Simulation summary

Crystal; Symmetry; Theory; Lowest optical phonon at the zone centre (negative if imaginary) [cm⁻¹]
MoWTi2Si4; Pmm2; SevenNet-l3i5 (machine-learned potential); 71.94